Calculated properties

| Crystal | Case | Functional | Remark | Result |
|---|---|---|---|---|
| aqueous Zn(OH)(H₂O)₂-SeH + HBr reaction (Zn–Se cleavage, ZnSe cluster model) | via initial addition of the incoming ligand to the metal, 1 M etchant as a preformed complex, 3 added explicit waters | r²SCAN-D4/SMD//B3LYP-D4 | this method missed its lab check; the metal has fewer neighbors than in many solids, so may react far more easily than its film; the metal may hold too few waters; ωB97M-V's barriers on metals are below measured ones | Gibbs free energy of activation ΔG‡ at 25 °C for the greatest climb from the reactants or any previously reached minimum 52.9 kJ/mol; base-10 logarithm of the per-bond Eyring rate in s⁻¹ at 25 °C and a pre-associated etchant concentration of 1 mol L⁻¹ 3.5 |
| protonolysis reaction Ta(CH₃)₃Cl₂(g) + HI(g) → Ta(CH₃)₂Cl₂I(g) + CH₄(g) | - | transition-state theory with Eckart tunneling on CCSD(T)//ωB97X-D3(BJ) | the same calculation in ωB97M-V missed its lab check on rates; its basis overbinds saddles with such heavy atoms, so the barrier is probably too low | decadic logarithm of the reaction rate constant in cm³ per molecule per second at 100 °C in the high-pressure limit -17.8; decadic logarithm of the reaction rate constant in cm³ per molecule per second at 200 °C in the high-pressure limit -16.9; decadic logarithm of the reaction rate constant in cm³ per molecule per second at 300 °C in the high-pressure limit -16.3; decadic logarithm of the reaction rate constant in cm³ per molecule per second at 400 °C in the high-pressure limit -15.9 |
| HCOO adsorbed on Ir(211) precovered with 1.6 (Cp) per nm² | 1.82 nm² cell | rev-vdW-DF2 | - | minimum adsorbate–surface O–Ir distance 2.08 angstrom; O-C bond length of the adsorbed species 1.27 angstrom; C-H bond length of the adsorbed species 1.10 angstrom |
| adlayer of dmap on Al/Cu-terminated θ-CuAl2(101) | 1.88 nm² cell, dmap: 1-dimethylamino-2-propoxide | RPBE//rev-vdW-DF2 | not checked against measurements | mean formation energy per adsorbate at 0.5 per nm², referenced to CH₄(g), H₂O(g), NH₃(g) and H₂(g) 4.84 eV; mean formation energy per adsorbate at 1.1 per nm², referenced to CH₄(g), H₂O(g), NH₃(g) and H₂(g) 5.09 eV; mean formation energy per adsorbate at 1.6 per nm², referenced to CH₄(g), H₂O(g), NH₃(g) and H₂(g) 5.33 eV; mean formation energy per adsorbate at 2.1 per nm², referenced to CH₄(g), H₂O(g), NH₃(g) and H₂(g) 5.54 eV; mean formation energy per adsorbate at 2.7 per nm², referenced to CH₄(g), H₂O(g), NH₃(g) and H₂(g) 5.52 eV; mean formation energy per adsorbate at 4.3 per nm², referenced to CH₄(g), H₂O(g), NH₃(g) and H₂(g) 5.79 eV |
| hydroxylated m-HfO₂(1̄11) slab with 2.3 singly coordinated and 2.3 bridge-bonded OH groups per nm² of surface | N atom (in C6H17HfN3; bonded to 2 C and Hf, and to Hf of the surface; N-C 1.38 to 1.47 Å, N-Hf 2.25 Å, N-surface Hf 2.39 Å) of the adsorbed product of the step O-Hf(NMe2)3* + O → O-Hf(NMe2)2(NMeCH2)* + OH (earlier: Hf(NMe2)4 binds at O-H and loses NMe2 as HNMe2), coverage 0.76 × 10¹⁴ cm⁻² | r²SCAN ΔSCF on r²SCAN+rVV10 geometries | not checked against measurements; the product may have lower forms | N 1s ΔBE (ref.: N bound to 2 C and 1 Hf in gaseous Hf[N(CH3)2]4) 0.63 eV; N 1s binding-energy shift excluding final-state relaxation (reference: N bonded to 2 C and Hf in the gas-phase Hf(NMe2)4 precursor) 1.81 eV; final-state contribution to the N 1s binding energy shift relative to N bonded to 2 C and Hf in gas-phase Hf(NMe2)4 -1.18 eV |
| pre-reactive complex for gas-phase ligand exchange between InF₃ and Ga(CH₃)₃ to form In(CH₃)F₂ and Ga(CH₃)₂F | singlet state | PW6B95-D3(BJ)//ωB97X-D3(BJ) | not checked against measurements | enthalpy minus the summed enthalpies of the isolated reactants, all at 298 K -62.5 kJ/mol |
| reaction HCOOH* → HCO* + OH* on Rh(211) precovered with 1.7 (MeCp) per nm² | slab area 1.78 × 10⁻¹⁴ cm² per cell | rev-vdW-DF2 | this method missed its lab check on clean surfaces' barriers; the layer rearranges into a lower form than its reference; the layer has a lower arrangement that the search missed | reverse activation barrier from the separately adsorbed products 1.12 eV |
| polar o-Hf₀.₅Zr₀.₅O₂ co-doped on the cation sublattice with La (12.5%) and Mo (6.25%) | 0 GPa, Hf₁₃Zr₁₃La₄Mo₂O₆₄ quasirandom supercell, single configuration | r2SCAN meta-GGA | not checked against measurements | a-axis lattice constant 5.368 angstrom; unit-cell edge b 5.136 angstrom; unit-cell dimension along the c axis 5.159 angstrom |